First-principles data

Q: What does r2SCAN with HSE06 band edges give for hydrogen at an interstitial site in tetragonal Cu2InAlSe4 (No. 82) (in the growth environment that most promotes this defect)?
A: The formation energy with Fermi level in mid gap is 1.72 eV.

Task: estimate the r2SCAN result for the (111) face of cubic GaMo4Te4Se4 (No. 216) (Mo-terminated, with 3 Se beneath).
Answer: work function 3.7 eV

Q: What does r2SCAN give for the (001) surface of La2PtCuSn4 (Amm2) (ending in Sn over La)?
A: The work function is 4.7 eV.

Task: estimate the HSE06 result for the (010) surface of Li2ZnSiO4 (Pmn21) (ending in Li2O2 over ZnSiO, from the bulk band edges).
Answer: ionization energy 7.2 eV

Task: estimate the HSE06 result for Sm on Al's site in wurtzite AlSb (P63mc) (remark: 4f levels left out).
Answer: transition level above valence band (0/-1) 1.62 eV and transition level below conduction band (0/-1) 0.02 eV

Q: What does HSE06 give for monoclinic GaAlF4 (No. 12)?
A: The calculated layer band gap is 5.40 eV.

Task: estimate the r2SCAN result for the (01-12) surface of LiTaF6 (R-3) (ending in F over 2 F, from the bulk band edges).
Answer: ionization energy 10.9 eV

Q: What does r2SCAN give for trigonal BiRu2O6 (No. 162)?
A: The nearest neighbours (Ru–O) is 1.97 Å and the nearest neighbours (Bi–O) is 2.35 Å.

Q: What does r2SCAN give for the (01-12) face of CuPt-type PtAg (PtAg-terminated, with PtAg beneath)?
A: The tensile surface stress averaged over directions is 3.1 N/m.

Task: estimate the r2SCAN result for the (101) face of orthorhombic ErPtAl (No. 62) (ErPt-terminated, with Er beneath).
Answer: outer atoms move out from slab middle (Pt) -0.26 Å and outer atoms move out from slab middle (Er) -0.08 Å

Task: estimate the r2SCAN result for the (010) face of orthorhombic LuNiGa4 (No. 63) (terminated by a half layer of Ga, with Ga beneath).
Answer: tensile surface stress averaged over directions 1.6 N/m

Task: estimate the r2SCAN result for a random alloy of Ga0.625Fe0.375As (F-43m).
Answer: volume 22 Å³/atom